DFT results

At the the study of a defect (r2SCAN+rVV10, against HSE06's band edges) level, a chlorine interstitial in As4In2SnZn (space group I-42m, #121) shows a formation energy of the defect with the Fermi level at mid-gap, under growth conditions that favour it of 2.47 eV and an interstitial E_f at E_F = E_g/2 (elemental chemical potential) of 0.73 eV.

At the the study of a defect (r2SCAN+rVV10, against HSE06's band edges) level, an aluminum interstitial in CdCu2GeSe2Te2 (space group C2, #5) shows a formation energy of the defect with the Fermi level at mid-gap, under growth conditions that favour it of 2.78 eV and an interstitial E_f at E_F = E_g/2 (elemental chemical potential) of 0.92 eV.

At the the study of a defect (r2SCAN, against HSE06's band edges) level, lutetium replacing vanadium in ilmenite-type CuO3V (space group R-3, #148) shows a formation energy of the defect with the Fermi level at mid-gap, under growth conditions that favour it of 2.87 eV.

According to the study of a defect (r2SCAN, against HSE06's band edges), iridium replacing germanium in Cu2GeO3 (space group Cc, #9) has a formation energy of the defect with the Fermi level at mid-gap, under growth conditions that favour it of 1.03 eV.

At the the study of a defect (r2SCAN, against HSE06's band edges) level, interstitial Fe in SnWO4 (space group Pnna) shows a formation energy of the defect with the Fermi level at mid-gap, under growth conditions that favour it of 0.52 eV and an interstitial E_f at E_F = E_g/2 (elemental chemical potential) of 0.40 eV.

According to the study of a defect (r2SCAN+rVV10, against HSE06's band edges), phosphorus replacing sulfur in ordered Sb2Se2.625S0.375 (space group P-1, #2) has a formation energy of the defect with the Fermi level at mid-gap, under growth conditions that favour it of 0.58 eV.

At the the study of a defect (r2SCAN, against HSE06's band edges) level, interstitial H in K3AuSn4 (space group Pmmn) shows a formation energy of the defect with the Fermi level at mid-gap, under growth conditions that favour it of 1.25 eV.

At the the study of a defect (r2SCAN, against HSE06's band edges) level, zirconium replacing bismuth in Bi2O2S (space group Pnnm, #58) shows a formation energy of the defect with the Fermi level at mid-gap, under growth conditions that favour it of 0.96 eV.

At the the study of a defect (r2SCAN+rVV10, against HSE06's band edges) level, a silicon interstitial in Ag2GeSTe2 (space group Cmc2_1, #36) shows a formation energy of the defect with the Fermi level at mid-gap, under growth conditions that favour it of 2.12 eV and an interstitial E_f at E_F = E_g/2 (elemental chemical potential) of 0.92 eV.

At the the study of a defect (r2SCAN, against HSE06's band edges) level, the bismuth vacancy in BiLaO3 (space group R3c, #161) shows a formation energy of the defect with the Fermi level at mid-gap, under growth conditions that favour it of -0.23 eV.

At the the study of a defect (r2SCAN+rVV10, against HSE06's band edges) level, N on Te's site in CdBe4Te5 (space group I-4m2) shows a formation energy of the defect with the Fermi level at mid-gap, under growth conditions that favour it of 1.66 eV and a defect formation energy at mid-gap on the lowest-energy site under the most favorable growth conditions of 1.66 eV.

According to the study of a defect (r2SCAN, against HSE06's band edges), gallium replacing silicon in ordered Ge0.75Si0.25 (space group P-4m2, #115) has a formation energy of the defect with the Fermi level at mid-gap, under growth conditions that favour it of -0.15 eV.

At the the study of a defect (r2SCAN, against HSE06's band edges) level, interstitial Fe in ZnCN2 (space group I-42d) shows a formation energy of the defect with the Fermi level at mid-gap, under growth conditions that favour it of 3.08 eV and an interstitial E_f at E_F = E_g/2 (elemental chemical potential) of 2.95 eV.

At the the study of a defect (r2SCAN+rVV10, against HSE06's band edges) level, magnesium replacing indium in ordered InAs0.75P0.25 (space group Pmm2, #25) shows a formation energy of the defect with the Fermi level at mid-gap, under growth conditions that favour it of 0.60 eV and a defect formation energy at mid-gap on the lowest-energy site under the most favorable growth conditions of 0.60 eV.

According to the study of a defect (r2SCAN, against HSE06's band edges), an aluminum interstitial in pseudowollastonite-type GeO3Sr (space group C2/c, #15) has a formation energy of the defect with the Fermi level at mid-gap, under growth conditions that favour it of 0.90 eV and an interstitial E_f at E_F = E_g/2 (elemental chemical potential) of -3.13 eV.

At the the study of a defect (r2SCAN, against HSE06's band edges) level, interstitial Cu in Bi7Ta3O18 (space group P1) shows a formation energy of the defect with the Fermi level at mid-gap, under growth conditions that favour it of 1.25 eV and an E_f(Cu_i) at E_F = E_VBM + E_g/2 with μ_Cu at its elemental value of 1.25 eV.